Calculated properties

| Crystal | Symmetry | System | Theory | Remark | Result |
|---|---|---|---|---|---|
| amorphous InGaZnO_x (In/Ga/Zn molar ratio 1/4/1) | - | Zn atom (bonded to 4 O; 3.82 Å from the defect) at an O vacancy holding one H (charge +1; as H on metal; the missing O was bonded to 3 Ga and 1 Zn; nearest metals Ga at 1.8 Å, Ga at 2.0 Å, Ga at 2.4 Å, Zn at 2.6 Å and Ga at 3.6 Å) | LAK on r²SCAN geometries | such values missed their lab check; a learned potential made the glass | ⁶⁷Zn quadrupolar coupling constant C_Q -29.8 MHz |
| 2H-molybdenum disulfide | P63/mmc | oxygen–fluorine complex (O_{S}–F_{S}), 2H polytype, at the measured lattice, charge -1, atom: F with 2 Mo at 2.14 Å and 1 O at 2.55 Å, part of the defect | r2SCAN | - | QTAIM atomic charge of F in the ground state -0.72 e |
| an O vacancy near the interface of amorphous Al2O3 on amorphous SiO2 | - | 0.9 Å into the amorphous SiO2 from interface 1, total charge 0, reaction: Si-Si + HF → Si-F + H-Si | HSE06 | one path at one site in one model; not checked against measurements | forward reaction barrier 1.94 eV; E_a,rev 1.85 eV; E_FS − E_IS 0.08 eV |
| amorphous InGaZnO_x (In/Ga/Zn molar ratio 4/1/1) | - | O atom (bonded to 3 In and 1 Ga; 2.66 Å from the defect) at an O vacancy with one H 2.9 Å away (charge -1; as H on metal; the missing O was bonded to 3 In and 1 Zn; the metals nearest to the vacant site are In at 1.9 Å, In at 2.1 Å, Zn at 2.2 Å, In at 2.2 Å and In at 3.6 Å) | r2SCAN | such values missed their lab check; a learned potential made the glass; it may ionize in a larger cell; metals trap two of the electrons, and in HSE06 such forms are almost never as stable as charge +1 | C_Q(¹⁷O) 3.18 MHz; quadrupole asymmetry parameter η 0.01 |